Computed values

According to DFT (r2SCAN), hexagonal MnTaGe (P-62m) has a quadrupole coupling size (Mn) of 3.10 MHz and a highest NQR line (Mn) of 0.901 MHz.
According to DFT (r2SCAN), monoclinic Co₃ScSi₂ (C2/m) has a net moment of 0.13 μB/atom.
At the DFT (r2SCAN) level, orthorhombic PtFe₅ (Cmmm) shows a states at the Fermi level of 0.46 per eV per atom.
At the r2SCAN+rVV10 level, InGa5As4 (R3m) shows a unscreened plasma energy of free electrons of 2.90 eV, a least unscreened plasma energy over polarisations of 0.43 eV, a lowest plasmon of 14.92 eV, an interband onset of 0.52 eV, a sunlight absorbed by an opaque piece of 63 % and a daylight through a 10 nm film of 40 %.
At the r2SCAN+rVV10 shifted to the HSE06 gap level, NaCaPuBr6 (P-31c) shows a refractive index at 589 nm (across c) of 1.76 and a refractive index at 589 nm (along c) of 1.73.
According to r2SCAN+rVV10, rhombohedral La₈GeSe₃S₄ (R-3m) has a resistivity times mean free path along worst axis of 28.6 ×10⁻¹⁶ Ω m².
According to r2SCAN+rVV10, monoclinic TiPdSe₂ (C2/m) has a hole mass (along b) of 0.45 m_e, a hole mass (at 5° from the normal to the ab plane) of 0.48 m_e and a hole mass (at 5° from a) of 1.4 m_e.
According to r2SCAN+rVV10, orthorhombic BiSr₄SbN (Cmcm) has an electrons per atom (filled shells, Bi 6s) of 1.8, a band centre from the Fermi level (filled shells, Bi 6s) of -9.47 eV, an electrons per atom (filled shells, Bi 6p) of 4.8, a band centre from the Fermi level (filled shells, Bi 6p) of -0.80 eV, an electrons per atom (filled shells, Sb 5s) of 1.8 and a band centre from the Fermi level (filled shells, Sb 5s) of -7.79 eV.
According to DFT (r2SCAN), rhombohedral ZnIr₃Ca₂ (R-3m) has a states at the Fermi level of 0.65 per eV per atom.
At the hybrid DFT (HSE06) level, La3SbO7 (Cmcm) shows a theoretical band gap of 4.53 eV.
At the r2SCAN+rVV10 level, hexagonal AcHBr₂ (P6₃/mmc) shows a mean electron mass of 0.83 m_e.
According to DFT (r2SCAN), orthorhombic Ag₂CeSrF₈ (Pmmm) has an electron density of states mass of 21 m_e, an effective density of conduction states at 300 K of 2.4e+21 per cm³, a distance to the next conduction band of 0.05 eV, a hole mass of 14 m_e, a hole density of states mass of 18 m_e and an effective density of valence states at 300 K of 1.9e+21 per cm³.